DFT results

harmonic transition-state theory on optB88-vdW//rev-vdW-DF2 predicts that *H<sub>2</sub>O → *OH + *H on Mo(321) predosed with iodine to 6.3 atoms nm⁻² (surface cell area 1.11 nm²) (remark: the same calculation in rev-vdW-DF2 missed its lab check on clean surfaces' barriers; any barrier to entering the layer is left out) has a log10 of the probability of reaction per impinging gas molecule at 300 °C, provided the layer does not block it of -0.7. harmonic transition-state theory on optB88-vdW//rev-vdW-DF2 predicts that the reaction Ir(MeCp)(cod)* → Ir(cyclo[C(CH2)CHCHCHCH])(cod)* + H* on Ir(111) precovered with 5.0 O per nm² (1.61 nm² cell, cod: 1,5-cyclooctadiene) (remark: the same calculation in rev-vdW-DF2 missed its lab check on clean surfaces' barriers; any barrier to entering the layer is left out; may be too fast, as any rise to the separated fragments isn't counted) has a log10 of the probability of reaction per impinging gas molecule at 300 °C, provided the layer does not block it of 0.0. harmonic transition-state theory on optB88-vdW//rev-vdW-DF2 gives the reaction Rh(acac)(cod)* → Rh(cyclo[CH2CH2CHCHCH2CHCHCH])(acac)* + H* on Rh(211) precovered with 11.2 H per nm² (1.78 nm² cell, acac: acetylacetonate, cod: 1,5-cyclooctadiene) (remark: the same calculation in rev-vdW-DF2 missed its lab check on clean surfaces' barriers; any barrier to entering the layer is left out; may be too fast, as any rise to the separated fragments isn't counted) a log10 of the probability of reaction per impinging gas molecule at 300 °C, provided the layer does not block it of 0.0. harmonic transition-state theory on optB88-vdW//rev-vdW-DF2 predicts that *CH<sub>3</sub>CH<sub>2</sub>OH → *CH<sub>3</sub>CHOH + *H on Ru(0001) predosed with oxygen to 9.8 atoms nm⁻² (surface cell area 1.02 nm²) (remark: the same calculation in rev-vdW-DF2 missed its lab check on clean surfaces' barriers; the barrier may be too high, as the path starts above the reactants' lowest state; any barrier to entering the layer is left out) has a log10 of the probability of reaction per impinging gas molecule at 300 °C, provided the layer does not block it of -3.6.